First-principles data

rhombohedral Ge2H2S3 (space group R-3), +1.5% biaxial strain in the (0001) plane by HSE06+D3 → calculated smallest direct gap 3.849 eV, strain energy 0.277 meV/atom, mean in-plane stress (negative in compression) 0.164 GPa
KCdBiBr6 (space group P312) by DD-RSH-CAM → calculated smallest direct gap 5.480 eV
triclinic C5H6N2O5 (space group P-1), -1.2% biaxial strain in the (001) plane by LDA → calculated smallest direct gap 2.611 eV
trigonal MoSeTe (space group P-3m1) by LDA → calculated smallest direct gap 0.458 eV